Calculated properties

Ga2Co4VMg (space group P4/mmm, #123) by MACE-MPA-0 (machine-learned potential) (remark: without LO-TO splitting) => ω_max(Γ) 333 cm-1
Co4IrAl5 (space group P4/mmm) by MACE-MPA-0 (machine-learned potential) (remark: without LO-TO splitting) => ω_max(Γ) 377 cm-1
Hg3Cd3Sn2Se2Te6 (space group P1, #1) by MACE-MPA-0 (machine-learned potential) (remark: without LO-TO splitting) => ω_max(Γ) 151 cm-1
Zn2PtO4 (space group Cmmm) by DFT-PBEsol (remark: without LO-TO splitting) => ω_max(Γ) 583 cm-1